r²SCAN predicts that Ga12NiPr2 in #125 has a K0 of 79 GPa.
r2SCAN+U gives CoNaCs2F6 in #12 a K0 of 39 GPa.
r²SCAN predicts that Y2ON in #166 has a K0 of 164 GPa.
r²SCAN gives Li4Ba in P63/mmc a K0 of 11 GPa.